{"formula": "polar dissociation of gaseous SiF₂(OSiH₃) under electron impact (negative ion: SiF₂⁻, positive ion: rearranged SiH₃O⁺)", "xc": "B2GP-PLYP-D3(BJ)//ωB97X-D3(BJ)", "remark": "not checked against measurements", "thermochemical reaction threshold ΔE(0 K) [eV]": 9.59}
{"formula": "Ge", "sg": "Fd3̄m", "case": "S substituting for Ge at an extrinsic stacking fault (ESF) on (111), charge state 0", "xc": "r²SCAN (VASP)", "sulfur Bader net charge at the nearest site to the fault plane [e]": -0.6, "d_min(S–Ge) at the site closest to the fault plane [Å]": 2.495, "off-site shift Δr(S) at the site closest to the fault [Å]": 0.02, "Q_Bader(S), far from the fault [e]": -0.6, "shortest nearest-neighbour distance d(S–Ge) at a site remote from the fault [Å]": 2.543, "distance of the S atom from its ideal site in the bulk-like region far from the fault [Å]": 0.01}
{"formula": "polar orthorhombic (Pca21) ZrO2 with Al on 3.12% of the cation sites and F on 1.56% of the anion sites", "case": "stress-free, one quasi-random Zr31AlO63F cell, uniform polarization reversal with oxygen crossing the cation planes, through Pbcm", "xc": "r2SCAN", "remark": "not checked against measurements", "ferroelectric switching barrier [meV per formula unit]": 138.8, "end-point energy difference of the switching path (final minus initial) at fixed dopant arrangement [meV per formula unit]": 0.1, "c-axis spontaneous polarization, half the polarization change on switching [μC cm⁻²]": 70.4}
{"formula": "TiN(001)/a-HfO₂/TiN(001) (+5.2 O/nm²)", "case": "Mg on Hf's site (3.1 Å into the amorphous HfO2 from the electrode's outer plane; nearest its centre are Mg at 0.0 Å, O at 1.9 Å and O at 2.0 Å) in a stack", "xc": "PBEsol on r²SCAN geometries", "remark": "atoms' shifts narrowly missed their lab check; one small model of the interface; the stack has a lower, rebuilt form", "N 1s ΔBE due to the defect (initial state, single atom, r = 3.4 Å from the defect centre) [eV]": -0.29, "Ti 2p ΔBE due to the defect (initial state, single atom, r = 3.4 Å from the defect centre) [eV]": -0.16, "Hf 4f ΔBE due to the defect (initial state, single atom, r = 3.4 Å from the defect centre) [eV]": -0.17, "O 1s ΔBE due to the defect (initial state, single atom, r = 3.5 Å from the defect centre) [eV]": -0.07}
{"formula": "YPtP", "sg": "P6̄m2", "case": "crystal structure from r2SCAN", "xc": "r²SCAN+SOC", "⟨vF⟩ [×10⁵ m/s]": 6.44}
{"formula": "CsCl-type NiAl Σ3 (552)/(112)[11̄0] asymmetric tilt grain boundary", "xc": "r2SCAN", "remark": "a lower structure may exist", "radius of the largest empty sphere, measured to the nearest atom center [Å]": 2.00}
{"formula": "germanium incorporated at one Al lattice site 4.7 Å beneath the Al-terminated (001) surface of CuAl₂ (θ)", "xc": "BEEF-vdW on rescaled rev-vdW-DF2 geometries", "remark": "the same calculation in rev-vdW-DF2 missed its lab check on pure metals; not fully relaxed; run without spin, though it may be magnetic", "substitutional energy of Ge at the Al site (μ_Ge and μ_Al from the pure solids) [eV]": 0.53}
{"formula": "the reaction N2* → 2 N* on Si-terminated TiSi(210) (axes b < c < a)", "xc": "r²SCAN+rVV10//rev-vdW-DF2", "remark": "not checked against measurements", "reaction energy relative to isolated adsorbed species, without coadsorbate interactions [eV]": -1.89}
{"formula": "adlayer of Cp on N-terminated ε-TaN(10-11)", "case": "slab area 1.96 × 10⁻¹⁴ cm² per cell", "xc": "rev-vdW-DF2", "remark": "not checked against measurements; a forced packing, past saturation", "average formation energy per adsorbate at a coverage of 4.1 nm⁻², relative to gas-phase CH₄ and H₂ [eV]": 4.61}
{"formula": "H/Ru(0001) (1 ML, fcc hollow)", "case": "C atom (in C9H24NO3Si, which has no bond to the surface; bonded to 2 H, C and Si) of reacted (3-aminopropyl)triethoxysilane (turned into C9H24NO3Si (with H from the slab, with no bond to the surface)), at a coverage of 0.63/nm²", "xc": "PBEsol ΔSCF on r²SCAN+rVV10 geometries", "remark": "not checked against measurements; other products may be lower; the hole is probably overscreened in this small cell", "core-level C 1s binding-energy shift (relative to C bonded to 2 H, C and Si in gaseous APTES, after adding the adsorbate-free surface's work function) [eV]": 0.48}
{"formula": "Ti(NH₃)Br₂ adsorbate on the N/Ti-terminated TiN(100) facet", "xc": "rev-vdW-DF2", "net atoms-in-molecules (AIM) charge of the adsorbate [e]": 0.04, "adsorption-induced work function change at a coverage of one adsorbate per 1.07 nm² [eV]": -0.05, "wavenumber of the stiffest harmonic adsorbate mode [cm-1]": 3454}
{"formula": "alpha-quartz SiO₂", "case": "Si-site C paired with an O interstitial (C_Si–Oᵢ), charge +1, spin 1/2, about C1 symmetry, nucleus: C with 3 O at 1.27 to 1.28 Å, part of the defect, 3.01 Å from the atom with the most spin", "xc": "r²SCAN on HSE06 geometries", "spin density integrated over the atom's Voronoi cell [electrons]": -0.002}
{"formula": "amorphous In-Zn oxide (In:Zn = 1:2)", "case": "In atom (bonded to 5 O; to 6 O without the defect; 3.19 Å from the defect) at an O vacancy (charge +2; the missing O was bonded to 3 In and 1 Zn; nearest metals In at 2.3 Å, Zn at 2.5 Å, In at 2.7 Å, In at 3.2 Å and In at 3.3 Å)", "xc": "r2SCAN", "remark": "such values missed their lab check, which had only other elements; a learned potential made the glass", "¹¹⁵In quadrupolar coupling constant C_Q [MHz]": 231, "asymmetry parameter η of the electric field gradient tensor": 0.72}
{"formula": "fragmentation of adsorbed SiH₃CH₃ into CH₃ and SiH₃ adspecies on Si-terminated t-WSi₂(112)", "xc": "RPBE//rev-vdW-DF2", "remark": "the reactant is unbound in this method, so this means little", "Ea from the adsorbed reactant [eV]": 1.45}
{"formula": "diffusion of the Ni self-interstitial along the (101) twin boundary in MnP-type NiSi", "xc": "RPBE", "remark": "not checked against measurements", "defect segregation energy with respect to bulk NiSi (negative = bound) [eV]": -1.38}
{"formula": "tantalum at the symmetric [1̄11] tilt boundary Σ7 (321) of bcc molybdenum", "case": "solute in place of Mo, solute density per area 2.69 nm⁻²", "xc": "LAK + Landauer transport", "remark": "the same calculation in r2SCAN missed its lab check on pure metals' clean boundaries; may not be converged", "ΔγGB (specific resistance change from the clean GB) [fΩ m²]": 0.080, "specific resistance [fΩ m²]": 0.882, "average electron reflection coefficient [%]": 50.2, "G/A (Landauer) [×10¹⁵ S/m²]": 0.5694}